{"formula": "bare Co(0001)", "case": "Co atom (bonded to 2 C, and to 4 Co of the surface) of intact adsorbed CoCp2, coverage 1.19 per nm²", "xc": "r²SCAN ΔSCF on r²SCAN+rVV10 geometries", "remark": "not checked against measurements; partly dissociated, with a bond stretched by over 18%; at best metastable, as a reacted form is lower; about the mean of a spin-split line; less sure for a transition metal in a compound", "core-level Co 2p3/2 binding-energy shift (relative to Co bonded to 7 C in gaseous CoCp(CO)2, after adding the adsorbate-free surface's work function) [eV]": -3.51, "initial-state part of the Co 2p3/2 shift (relative to Co bonded to 7 C in gaseous CoCp(CO)2, after adding the adsorbate-free surface's work function) [eV]": 0.34, "final-state (screening) part of the Co 2p3/2 shift (relative to Co bonded to 7 C in gaseous CoCp(CO)2, after adding the adsorbate-free surface's work function) [eV]": -3.85}
{"formula": "uncovered (111) face of CoSi2 with a terminal silicon–cobalt–silicon trilayer", "case": "surface Co atom (bonded to 7 Si, and to Hf of the adsorbate; 0.6 Å below the adsorbate-free surface's top heavy atom; one of 3 alike) beside reacted HfI4 (split into HfI3 (on Co and Si) and I (on Co and Si)), areal coverage of 0.91 per square nanometer", "xc": "PBEsol ΔSCF on r²SCAN+rVV10 geometries", "remark": "its lab check passed, but had no case like this; other products may be lower", "Co 2p3/2 binding energy shift relative to the substrate peak [eV]": -0.10}